crystal & symmetry & system & functional & remark & result & observed \\
\hline
YHf2N3 & No. 164 & - & AM05 & - & calculated band gap 0.00 eV & - \\
MgLuZn & No. 189 & - & DFT (LDA) & - & density of states within about 0.2 eV of the Fermi energy 0.673 states/eV per atom & - \\
TaWMo2S8 & P3m1 & - & DFT (LDA) & - & volume per atom 17.4 A^3/atom & - \\
Hf4Cr & I4/m & - & PET-OMat-S (machine-learned potential) & without LO-TO splitting & highest optical phonon frequency at Γ 193 cm^-1 & - \\
SrPb3S4 & R-3m & - & AM05 & - & ΔHf -0.89 eV per atom & - \\
Pd4AuIn & No. 12 & - & DFT-HSE06 & - & K0 154 GPa & - \\
Mg2Cd3STe4 & R3m & - & rMS-RPBEl & - & ΔHf -0.68 eV per atom & - \\
Zn2Ga2Sn2Sb5As & C2 & - & DFT-r2SCAN & without LO-TO splitting & highest optical phonon frequency at Γ 218 cm^-1 & - \\
HfSiO4 & No. 30 & at the lattice parameters of SiGeO4 & rMS-RPBEl & - & calculated band gap 5.15 eV & unstrained HfSiO4 (amorphous): band gap = 6.0 eV \\
CaPbMo2O8 & No. 82 & - & DFT-r2SCAN & - & calculated band gap 2.92 eV & - \\
Ba2AuCu & No. 160 & -1.2% [1-100] uniaxial strain & DFT-r2SCAN & without LO-TO splitting & highest optical phonon frequency at Γ 139 cm^-1 & - \\
ZnCu2SnTe3Se & No. 8 & - & SevenNet-0 (machine-learned potential) & - & K0 46 GPa & - \\
ordered In0.5Al0.5As0.25Sb0.75 & No. 156 & - & DFT-HSE06 & doubtful: it includes the strain energy of another functional's geometry & ΔHf -0.28 eV per atom & - \\
MnZnGe & No. 129 & - & HISS & not the ground state & density of states within about 0.2 eV of the Fermi energy 0.254 states/eV per atom; DOS spin polarization near EF -5.40 %; largest atomic spin magnetic moment 4.290 Bohr magnetons & - \\
Mg2V2O7 & C2/m & -1.5% biaxial strain in the (100) plane & r2SCAN+D3(BJ) & - & elastic strain energy 2.970 meV per atom; average in-plane stress (σxx + σyy)/2 (tensile > 0) -2.637 GPa & - \\
NaInSTe & No. 9 & - & DFT-PBEsol & - & θD from elastic constants 135.5 K & - \\
InGeCrF6 & No. 143 & - & r2SCAN+rVV10 & doubtful & volume per atom 15.9 A^3/atom & - \\
V5Ni & No. 65 & under 3 GPa & MEAM (force field) & - & volume per atom 13.0 A^3/atom & - \\
Cu3Au-type HfPt3 & - & - & PET-OMat-S (machine-learned potential) & - & frequency of the lowest Γ-point optical mode (negative values denote imaginary frequencies) 109.6 cm^-1 & - \\
ordered CsAgSe0.5Te0.5 & No. 99 & - & DFT-PBEsol & - & effective mass of electrons 0.16 m0 & - \\
CuAu2BiSe4 & No. 121 & - & DFT-HSE06 & - & density of states within about 0.4 eV of the Fermi energy 0.446 states/eV per atom & - \\
NbAgCo4 & F-43m & on the lattice of NbAgCu4 & HSEsol & - & density of states within about 0.2 eV of the Fermi energy 0.524 states/eV per atom; DOS spin polarization near EF -45.81 %; largest atomic spin magnetic moment 2.044 Bohr magnetons & - \\
ScBiO4 & No. 15 & - & evGW@r2SCAN & - & calculated direct band gap 2.943 eV & - \\
MgTiAgIn & No. 99 & - & LAK & - & ΔHf 0.00 eV per atom & - \\